lutetium pyrosilicate (P4$_1$2$_1$2, no. 92), neutral Si vacancy defect, 44-atom supercell by rSCAN => net spin moment of the cell 2 μB, largest spin moment on one atom 0.716 μB
Zr$_6$RhSn (Pm$\bar{3}$, no. 200), Pt on the Rh site, 1 out of 4 by PBEsol => density of states within about 0.4 eV of the Fermi level 1.061 states/eV per atom
Nb$_2$V$_2$C$_3$(001) slab (C2/m, no. 12), t$_{film}$ = 14.9 Å by r²SCAN => calculated band gap 0.0 eV
Ba$_2$MgPtO$_6$ (Fm$\bar{3}$m, no. 225), Sn on the Mg site, 1 out of 4 by r2SCAN+SOC => substitution energy 0.8 eV
BaGaAl (P4/nmm, no. 129), neutral Ga on the Al site, 24-atom host supercell, chemical potentials taken from the elemental phases by r2SCAN+SOC => defect formation energy -0.1 eV
Ag3SnSe3 (R-3), neutral Sn-on-Ag antisite, 28-atom cell, from the pure elements by HSE06 (remark: doubtful: it includes the strain energy of another functional's geometry) => defect formation energy -0.7 eV
NbRhAs2 (Pnma), (001) surface, 12.7 Å film by r²SCAN => calculated band gap 0.0 eV
CoNi$_2$Al$_4$ (R$\bar{3}$m, no. 166) by MACE-MPA-0 (machine-learned potential) => energy of formation -0.6 eV per atom